Computed values

[r²SCAN+rVV10] WGeO4 [P2/c]: relative energy vs. the Pnna polymorph = 73.35 meV per atom